DFT results

compound, system, method, remark, IE_v [eV]
gaseous CoO(OH)2, name: dihydroxooxocobalt, B2GP-PLYP-D3(BJ)//ωB97X-D3(BJ), not checked against measurements; the double hybrid and the other functionals disagree; spin-contaminated; an electronic state is unsure, 11.38